DFT results

Formula & Functional & Remark & Result \\
\hline
tetragonal Ga2AsP(100) [zincblende (110)] on top of tetragonal Nd2O2Te(101) & r²SCAN+rVV10 with HSE06 band edges & 4f levels left out & VBM of Ga2AsP relative to Nd2O2Te -0.72 eV; CBM of Ga2AsP relative to Nd2O2Te -1.13 eV \\
P42/nmc ZrO2(001) on Cmcm Ca3VN3(100) & r²SCAN+rVV10 with HSE06 band edges & - & VBM of ZrO2 relative to Ca3VN3 -4.37 eV; CBM of ZrO2 relative to Ca3VN3 -0.59 eV \\
triclinic CaGe2O5(10-1) on top of tetragonal BaMoO4(101) & r²SCAN+rVV10 with HSE06 band edges & - & VBM of CaGe2O5 relative to BaMoO4 0.51 eV; CBM of CaGe2O5 relative to BaMoO4 -0.35 eV \\
cubic CsBr(110) on top of hexagonal MoTe2(0001) & r²SCAN+rVV10 with HSE06 band edges & - & VBM of CsBr relative to MoTe2 -1.34 eV; CBM of CsBr relative to MoTe2 3.02 eV \\
chalcopyrite AgAlTe2(101) on top of tetragonal AgInSe2(101), fit 2 & r²SCAN+rVV10 with HSE06 band edges & not checked against measurements & VBM of AgAlTe2 relative to AgInSe2 0.38 eV; CBM of AgAlTe2 relative to AgInSe2 1.46 eV \\
P63mc BeO(10-10) on Pnma TcP3(100) & r²SCAN+rVV10 with HSE06 band edges & - & VBM of BeO relative to TcP3 -3.89 eV; CBM of BeO relative to TcP3 4.75 eV \\
P213 OsSi(110) on P3221 SiO2(01-11) & r²SCAN+rVV10 with HSE06 band edges & - & VBM of OsSi relative to SiO2 4.40 eV; CBM of OsSi relative to SiO2 -2.67 eV \\
P63/mmc GaS(0001) on R-3m Sr3P2O8(0001) & r²SCAN+rVV10 with HSE06 band edges & - & VBM of GaS relative to Sr3P2O8 -0.35 eV; CBM of GaS relative to Sr3P2O8 -5.61 eV \\
rosiaite-type PbSb2O6(11-20) on top of TiO2(101) (P42/mnm) & r²SCAN+rVV10 with HSE06 band edges & - & VBM of PbSb2O6 relative to TiO2 -0.15 eV; CBM of PbSb2O6 relative to TiO2 -0.31 eV \\
tetragonal Ba2HfS4(001) on top of tetragonal CaMoO4(101) & r²SCAN+rVV10 with HSE06 band edges & - & VBM of Ba2HfS4 relative to CaMoO4 2.46 eV; CBM of Ba2HfS4 relative to CaMoO4 -0.74 eV \\
tetragonal WO3(001) on top of monoclinic HfS3(001) & r²SCAN+rVV10 with HSE06 band edges & - & VBM of WO3 relative to HfS3 -1.91 eV; CBM of WO3 relative to HfS3 -2.18 eV \\
orthorhombic Ba2ZnSb2(110) on top of rhombohedral RbErO2(10-14) & r²SCAN+rVV10 with HSE06 band edges & 4f levels left out & VBM of Ba2ZnSb2 relative to RbErO2 3.27 eV; CBM of Ba2ZnSb2 relative to RbErO2 -1.20 eV \\